crystal, space group, system, theory, γ_surf [J m⁻²]
Hf15SiO32, P1, (011) surface, r2SCAN+rVV10, 1.48
tetragonal yttrium(III) phosphate, -, (100)-oriented surface, r²SCAN, 0.76